formula  space group  system  theory  remark  E_form [eV]
Nb2SSeTe2  P3m1  neutral Se on the Te site (site 1 of 2), relative to the pure elements, supercell of 24 atoms  rev-vdW-DF2  doubtful: the cells may differ in a second way, such as a distortion that only some of them made, so their differences needn't come from the stated change  -0.74
InNiSn  F-43m  neutral Sn on the In site, relative to the pure elements, supercell of 24 atoms  hybrid DFT (HSE06)  doubtful: it includes the strain energy of another functional's geometry  0.12
Ta2Sn3SSe9  P1  neutral missing Se atom (site 5 of 9), relative to the pure elements, supercell of 30 atoms  DFT-LDA  doubtful: it includes the strain energy of another functional's geometry  1.46
Ti2VO6  P42/mnm  neutral missing vanadium atom, relative to the pure elements, supercell of 36 atoms  DFT-LDA  doubtful: it includes the strain energy of another functional's geometry  8.00
Sc4Pt2AgCu  R-3m  neutral Ag on the Cu site, relative to the pure elements, supercell of 32 atoms  r²SCAN+SOC  doubtful: it includes the strain energy of another functional's geometry  0.10
tellurium tetrabromide  P-1  neutral Te interstitial, 30-atom simulation cell, Br-rich chemical potentials  HSE06+D3(BJ)  doubtful: it includes the strain energy of another functional's geometry  3.67
Hf3TiC2N2  C2/m  neutral missing Hf atom (site 4 of 4), relative to the pure elements, supercell of 48 atoms  hybrid DFT (HSE06)  doubtful: it includes the strain energy of another functional's geometry  1.99
Hf2ZrTiSi8  C222  neutral Zr on the Hf site, relative to the pure elements, supercell of 24 atoms  DFT (r2SCAN)  -  -0.10
Ge3Si2C3  Fmm2  neutral missing Si atom, relative to the pure elements, supercell of 64 atoms  LAK  doubtful: it includes the strain energy of another functional's geometry  2.40
PdCuAl2  P4/mmm  neutral Pd vacancy, 32-atom cell, from the pure elements  DFT (r2SCAN)  -  1.83
Mo2RhPt  P4/mmm  neutral Pt on the Mo site, relative to the pure elements, supercell of 32 atoms  r²SCAN-L  doubtful: it includes the strain energy of another functional's geometry  0.14
copper cobaltite spinel  -  neutral interstitial F, relative to the pure elements, supercell of 28 atoms  hybrid DFT (HSE06)  doubtful: it includes the strain energy of another functional's geometry  0.77